Computed values

1. SnCSi2Te8 in P3m1: revPBE+D3(BJ) density of states within about 0.4 eV of the Fermi level 0.732 states/eV per atom
2. Ta3CN2 in Imm2: DFT (PBEsol) density of states within about 0.4 eV of the Fermi level 0.232 states/eV per atom
3. Pt2NiCu9 in P4/mmm, -3% isotropic strain within the (110) plane: DFT (r2SCAN) (remark: doubtful) density of states within about 0.4 eV of the Fermi level 0.411 states/eV per atom
4. TaW2MoS8 in P3m1, +3% [1-100] uniaxial strain: DFT (LDA) density of states within about 0.4 eV of the Fermi level 0.175 states/eV per atom
5. CoNi4Si10 in I4/mmm, -2% isotropic strain within the (001) plane: DFT (LDA) density of states within about 0.4 eV of the Fermi level 0.245 states/eV per atom
6. Nb3MoS7Se in P3m1, (0001) biaxial strain, ε∥ = +1.5%, ε⊥ = 0: GFN1-xTB (tight binding) density of states within about 0.4 eV of the Fermi level 0.746 states/eV per atom, energy relative to the unstrained cell 3.824 meV/atom, mean in-plane stress, positive in tension 2.144 GPa
7. Nb2CN in Fd-3m: DFT (PBEsol) density of states within about 0.4 eV of the Fermi level 0.360 states/eV per atom
8. Si2CGe in P3m1: DFT (r2SCAN) density of states within about 0.4 eV of the Fermi level 0.136 states/eV per atom
9. RuO2 in Pa-3: LAK density of states within about 0.4 eV of the Fermi level 0.462 states/eV per atom
10. Co3PtPd8Ni4 in R3m, under 16 GPa pressure: DFT (r2SCAN) density of states within about 0.4 eV of the Fermi level 0.976 states/eV per atom, spin polarisation near the Fermi level -56.63 %, largest spin moment on one atom 2.131 μB
11. SnGeSi in Pmm2, -0.75% [001] uniaxial strain: DFT (PBEsol) density of states within about 0.4 eV of the Fermi level 0.108 states/eV per atom, energy relative to the unstrained cell 0.264 meV/atom, uniaxial stress, positive in tension -0.498 GPa
12. Ti2V4TaNbSi8 in Amm2, -2.4% [100] uniaxial strain: DFT (r2SCAN) (remark: doubtful: it relaxed to a cell whose proportions differ from the given one's by over 8%) density of states within about 0.4 eV of the Fermi level 0.592 states/eV per atom, energy relative to the unstrained cell 0.098 meV/atom, uniaxial stress, positive in tension 0.234 GPa
13. WMo2VSe8 in P-6m2, (0001) biaxial strain, ε∥ = +1.5%, ε⊥ = 0: rVV10 density of states within about 0.4 eV of the Fermi level 0.170 states/eV per atom, spin polarisation near the Fermi level -26.21 %, largest spin moment on one atom 0.842 μB
14. TiTa2NbCo8 in R3m: DFT (PBE) density of states within about 0.4 eV of the Fermi level 1.399 states/eV per atom, spin polarisation near the Fermi level -9.36 %, largest spin moment on one atom 0.353 μB
15. Sr5Ge3H in I4/mcm: DFT (r2SCAN) (remark: doubtful) density of states within about 0.4 eV of the Fermi level 0.470 states/eV per atom
16. Sn2W2Se5Te3 in P3m1: DFT (LDA) density of states within about 0.4 eV of the Fermi level 0.320 states/eV per atom
17. AgCu11Al4 in P-4m2: DFT (PBE) density of states within about 0.4 eV of the Fermi level 0.300 states/eV per atom
18. RuCoIrPtSi8 in Pmm2, +1.2% biaxial strain in the (001) plane: DFT (r2SCAN) density of states within about 0.4 eV of the Fermi level 0.278 states/eV per atom, energy relative to the unstrained cell 3.304 meV/atom, mean in-plane stress, positive in tension 3.228 GPa
19. HfSi5C5Sn in P3m1, under 15 GPa pressure: DFT (PBE) (remark: doubtful) density of states within about 0.4 eV of the Fermi level 0.191 states/eV per atom
20. Cu2CoSnSe4 in Fmm2, applied [100]–[010] shear of +1.5%: DFT (LDA) density of states within about 0.4 eV of the Fermi level 0.603 states/eV per atom, largest spin moment on one atom 1.262 μB, energy relative to the unstrained cell 0.152 meV/atom, shear stress 0.156 GPa
21. RuIrNi2Si8 in P4/mmm: DFT (r2SCAN) density of states within about 0.4 eV of the Fermi level 0.272 states/eV per atom
22. Mg17La2 in P63/mmc, -3% isotropic strain within the (11-20) plane: DFT (LDA) density of states within about 0.4 eV of the Fermi level 0.393 states/eV per atom
23. Pt10Zn3Sn3 in Amm2, +1.2% isotropic strain within the (100) plane: DFT (PBEsol) density of states within about 0.4 eV of the Fermi level 0.311 states/eV per atom, energy relative to the unstrained cell 2.905 meV/atom, mean in-plane stress, positive in tension 2.342 GPa
24. CuCo5S8 in F-43m: DFT (PBE) density of states within about 0.4 eV of the Fermi level 0.563 states/eV per atom